DFT results

1. Pd2CuSn (space group P4/mmm, tetragonal), gallium on the tin site (Ga_Sn), substitution level 1/8: SOGGA (remark: doubtful: it includes the strain energy of another functional's geometry) substitution energy -0.2 eV
2. AgBiCr2O8 (space group I-4), V substituting for Cr (site 1 of 2), 1 in 8: r²SCAN+rVV10 substitution energy -0.9 eV
3. A15 Ta3Sn, germanium on the tin site (Ge_Sn), substitution level 1/8: hybrid DFT (HSE06) substitution energy -0.4 eV
4. Pb8Sn2S5Se5 (space group P-1, triclinic), gallium on the tin site (Ga_Sn), substitution level 1/4: DFT (r2SCAN) (remark: doubtful) substitution energy 0.6 eV
5. 2H-TaS2, lead on the tantalum site (Pb_Ta), substitution level 1/8: PET-OMAD-S (machine-learned potential) (remark: doubtful: it includes the strain energy of another functional's geometry) substitution energy 5.1 eV
6. Ba2Ag (space group P31m, trigonal), cadmium on the silver site (Cd_Ag) (site 1 of 2), substitution level 1/9: mBEEF (remark: doubtful: it includes the strain energy of another functional's geometry) substitution energy -0.2 eV
7. scrutinyite (PbO2), germanium on the lead site (Ge_Pb), substitution level 1/8: DFT (PBEsol) substitution energy -1.9 eV
8. Ca2Pt3CuGa4 (space group P-4m2, tetragonal), silver on the copper site (Ag_Cu), substitution level 1/4: SOGGA (remark: doubtful: it includes the strain energy of another functional's geometry) substitution energy 0.0 eV
9. SiGe (space group Cm, monoclinic), manganese on the silicon site (Mn_Si) (next to 3 Ge and 1 Si), substitution level 1/18: SevenNet-0 (machine-learned potential) substitution energy 1.5 eV
10. ZnGeO3 (space group Pnma), Ag substituting for Ge, 1 in 8: hybrid DFT (HSE06) (remark: doubtful: it includes the strain energy of another functional's geometry) substitution energy 7.7 eV
11. A15 Ta3Au (space group Pm-3n), Ti substituting for Au, 1 in 8: r²SCAN+SOC (remark: doubtful: it includes the strain energy of another functional's geometry) substitution energy -0.5 eV
12. Sc2MnTeO8 (space group Cmmm, orthorhombic), selenium on the tellurium site (Se_Te), substitution level 1/4: r²SCAN+rVV10 substitution energy 2.8 eV
13. CdSnP2 chalcopyrite, mercury on the cadmium site (Hg_Cd), substitution level 1/8: DFT (r2SCAN) substitution energy 0.7 eV
14. Sc2BiSe (space group R-3m, rhombohedral), tantalum on the scandium site (Ta_Sc), substitution level 1/14: MACE-MPA-0 (machine-learned potential) substitution energy 3.0 eV
15. Ag6InAl (space group R-3), Mg substituting for In, 1 in 4: DFT (r2SCAN) (remark: doubtful) substitution energy -0.2 eV
16. InAl2As2Sb (space group I-4m2, tetragonal), silicon on the arsenic site (Si_As), substitution level 1/10: DFT (PBEsol) (remark: doubtful) substitution energy 1.5 eV
17. 3C-SiC (space group F-43m), V substituting for Si, 1 in 27: r²SCAN+rVV10 substitution energy 2.2 eV
18. Hf3Ti2Se9Te (space group P3m1, trigonal), niobium on the hafnium site (Nb_Hf) (site 1 of 3), substitution level 1/9: DFT (r2SCAN) (remark: doubtful: it includes the strain energy of another functional's geometry) substitution energy 2.2 eV
19. PbGeTeO6 (space group P312, trigonal), sulfur on the tellurium site (S_Te), substitution level 1/6: hybrid DFT (HSE06) (remark: doubtful: it includes the strain energy of another functional's geometry) substitution energy 1.4 eV
20. Sr2HgPBi (space group P-1, triclinic), arsenic on the bismuth site (As_Bi), substitution level 1/6: hybrid DFT (HSE06) substitution energy -0.2 eV
21. Li7TaO6 (space group R3, rhombohedral), iron on the lithium site (Fe_Li) (site 1 of 3), substitution level 1/28: r²SCAN+rVV10 (remark: doubtful: the run may have ended in a false, metastable or unconverged electronic or spin state) substitution energy 4.6 eV
22. InSbO3 (space group R3m, rhombohedral), lead on the antimony site (Pb_Sb), substitution level 1/7: MS0 (remark: doubtful: it includes the strain energy of another functional's geometry) substitution energy 2.3 eV
23. PtSSe, arsenic on the selenium site (As_Se) (site 2 of 3) in a sheet, substitution level 1/9: hybrid DFT (HSE06) (remark: doubtful: it includes the strain energy of another functional's geometry) substitution energy 1.2 eV
24. Ca2In8Sn (space group Cmmm, orthorhombic), strontium on the calcium site (Sr_Ca), substitution level 1/6: hybrid DFT (HSE06) substitution energy 0.1 eV
25. NbSe2 (space group P63/mmc, hexagonal), manganese on the niobium site (Mn_Nb) (site 2 of 2), substitution level 1/12: vdW-DF-C09 (remark: doubtful: it includes the strain energy of another functional's geometry) substitution energy 1.5 eV
26. Cs4PtO4 (space group I4/m, tetragonal), fluorine on the oxygen site (F_O), substitution level 1/16: r²SCAN+D3(BJ) (remark: doubtful: it includes the strain energy of another functional's geometry) substitution energy -2.4 eV
27. Co2ZrSi2 (space group I4/mmm), Mg substituting for Co, 1 in 10: SOGGA substitution energy 2.5 eV
28. LiCu3MnSe4 (space group P-43m, cubic), chromium on the manganese site (Cr_Mn), substitution level 1/4: MACE-MPA-0 (machine-learned potential) substitution energy 0.0 eV
29. NaInTiF6 (space group P312, trigonal), chlorine on the fluorine site (Cl_F), substitution level 1/18: vdW-DF3-opt2 (remark: doubtful: it includes the strain energy of another functional's geometry) substitution energy 2.2 eV
30. ScSe (space group P-6m2, hexagonal), bromine on the selenium site (Br_Se), substitution level 1/18: DFT (PBEsol) substitution energy 0.8 eV
31. Pd2BiTe3 (space group P-3m1, trigonal), molybdenum on the bismuth site (Mo_Bi), substitution level 1/6: hybrid DFT (HSE06) substitution energy 2.7 eV
32. Zr2TiSe3Te3 (space group Cm, monoclinic), bromine on the selenium site (Br_Se) (next to 3 Zr), substitution level 1/9: rVV10 substitution energy -0.4 eV